tetragonal Be₃Co in #139, (213) facet; r2SCAN; work function φ: 4.63 eV
monoclinic InO₄Ru in #13, (010) facet; r2SCAN; E_surf: 1.09 J m⁻²
hexagonal Rb₂Se₂ in #189; HSE06; calculated minimum direct band gap: 2.19 eV
hexagonal Ga₃Hf₃Nb₂ in #193, (101̄0) facet; r2SCAN; E_surf: 2.12 J m⁻²